Simulation summary

Task: estimate the r2SCAN meta-GGA result for HfSi2 (P2_1/m, monoclinic) (spin polarisation off).
Answer: E_form -0.4 eV per atom

Q: What does r2SCAN+rVV10 give for NiCoTe3 (R-3m, rhombohedral)?
A: The E_form is -0.1 eV per atom.